Simulation summary

compound, space group, functional, result
Al4InP5, "R3m, No. 160", r²SCAN, ΔE_f -0.65 eV atom⁻¹
PbSnCaTe3, "Imm2, No. 44", optB88-vdW, theoretical band gap E_g 0.94 eV
ZnCu4Sc, "F-43m, No. 216", r²SCAN, theoretical band gap E_g 0.00 eV
In4As2NP, "Cm, No. 8", r²SCAN, mean atomic volume 24.1 A^3/atom